First-principles data

A (1 1 0)-oriented surface of tetragonal ZrPbO$_4$ (No. 88) (7.4-Å-thick slab) was studied in HSE06, where its ionization potential equals 7.23 eV.

The (010) surface of In3GaPAs3 (Cm) (10.5 Å film) was studied in HSE06, where its ionization potential equals 5.36 eV.

Within HLE17, a sheet of InGaTe2 (P3m1) (2 layers) (remark: doubtful) is found to have an ionization potential of 6.28 eV.

Within PBEsol, a (1 1 0)-oriented surface of monoclinic PbHfO$_3$ (No. 12) (7.5-Å-thick slab) is found to have an ionization potential of 5.23 eV.

Within sX-LDA, a film with its surfaces parallel to the (100) planes of BaZrN$_2$ (around 10 Å in thickness) is found to have an ionization potential of 3.22 eV.

Within MS0, a (1 0 0)-oriented surface of orthorhombic FrCuO (No. 63) (9.1-Å-thick slab) is found to have an ionization potential of 2.44 eV.

Within HSE06, a (1 0 0)-oriented surface of tetragonal CaBiO$_2$I (No. 107) (8.0-Å-thick slab) is found to have an ionization potential of 5.83 eV.

A (10$\bar{1}$0)-oriented surface of trigonal BaV$_2$CoO$_8$ (No. 147) (13.4-Å-thick slab) was studied in r2SCAN, where its ionization potential equals 7.28 eV.

Rb₂NaRhF₆(110) surface (Fm3̄m) (12.0 Å thick film) was studied in r²SCAN+D3(BJ), where its ionization potential equals 5.41 eV.

Within PBEsol, the (100) surface of InAlPAs (Pmn21) (4.1 Å film) is found to have an ionization potential of 5.57 eV.

Within MVS, a two-dimensional (2D) nanosheet of monoclinic TeSe$_2$ (No. 12) (thickness of 4 layers) is found to have an ionization potential of 5.09 eV.

Within PBEsol, a (11$\bar{2}$0)-oriented surface of trigonal Ga$_3$BN$_2$P$_2$ (No. 156) (5.0-Å-thick slab) is found to have an ionization potential of 5.41 eV.

A (11$\bar{2}$0)-oriented surface of rhombohedral ordered Cd$_{0.4}$Hg$_{0.2}$Zn$_{0.4}$Se (No. 160) (8.3-Å-thick slab) was studied in r2SCAN, where its ionization potential equals 5.91 eV.

Within sX-LDA, a sheet of HfS2Br2 is found to have an ionization potential of 6.75 eV.

A film with its surfaces parallel to the (010) planes of SrYAuSe$_3$ (around 8 Å in thickness, indices relative to the ordered structure's axes, outermost Se exchanged for S) was studied in r2SCAN, where its ionization potential equals 5.73 eV.

The (100) surface of GaAlN2 (Pca21) (5.4 Å film) was studied in PBEsol, where its ionization potential equals 5.72 eV.

Within PBEsol+D3, a (0001)-oriented surface of hexagonal Sn (No. 194) (hydrogen-terminated film, 7.6 Å thick) is found to have an ionization potential of 4.52 eV.

Within LDA, a two-dimensional (2D) nanosheet of orthorhombic GeTe (No. 19) (1-layer slab) is found to have an ionization potential of 4.80 eV.

Within HSE06+D3, a two-dimensional (2D) nanosheet of trigonal In$_3$SeF$_7$ (No. 156) (1-layer slab) (remark: doubtful) is found to have an ionization potential of 8.36 eV.

A (11$\bar{2}$0)-oriented surface of trigonal Ba$_2$H$_3$I (No. 164) (8.9-Å-thick slab) was studied in r2SCAN, where its ionization potential equals 4.06 eV.

Within HISS, a (1 0 0)-oriented surface of orthorhombic CdZn$_2$S$_3$ (No. 44) (5.8-Å-thick slab) is found to have an ionization potential of 6.96 eV.

Within rVV10, a sheet of In2Te5 (C2/m) (2 layers) is found to have an ionization potential of 5.06 eV.

Within SOGGA, a (1 1 0)-oriented surface of orthorhombic CdHg$_2$Se$_2$Te (No. 36) (13.2-Å-thick slab) is found to have an ionization potential of 5.22 eV.

A (1 0 0)-oriented surface of monoclinic K$_2$CN$_2$ (No. 12) (10.9-Å-thick slab) was studied in HSE06, where its ionization potential equals 3.89 eV.